First-principles data

Calculations on MoTe2OF5 [P-1] with r2SCAN+rVV10 yield a crystallographic density Dx of 4.52 g/cm^3, an energy above the convex hull of competing phases of 48 meV atom⁻¹ and a cohesion energy of 4.07 eV/atom.